DFT results

compound & symmetry & case & functional & remark & calculated direct band gap [eV] \\
\hline
CsMgBr3(10-10) slab & P6_3/mmc & 19.6 Å thin film & HISS & - & 5.903 \\
(010)-oriented Cu$_{2}$SnS$_{3}$ surface & Fdd2 & 5.7 Å thick & HISS & - & 1.654 \\
Cs$_{4}$RbCuSb$_{2}$ & R$\bar{3}$m & - & HSE06 & - & 1.575 \\
(110)-oriented Fr$_{2}$TeS$_{2}$ surface & Cmc2$_{1}$ & 12.8 Å thick & HSE06 & - & 2.464 \\
Sn$_{2}$SiGe$_{3}$ & I$\bar{4}$m2 & - & r2SCAN & doubtful: the gap is so narrow that the bands may be crossed or inverted & 0.078 \\
(100)-oriented CaB$_{2}$C$_{2}$ surface & I4/mcm & 10.7 Å thick & HSE12 & - & 2.498 \\
(11$\bar{2}$0)-oriented LaYBi$_{2}$ surface & R$\bar{3}$m & 4.5 Å thick & HSE06 & - & 1.379 \\
(11$\bar{2}$0)-oriented ordered Sr$_{0.5}$Ca$_{0.5}$ZnSi surface & P$\bar{3}$m1 & 4.2 Å thick & HISS & - & 0.387 \\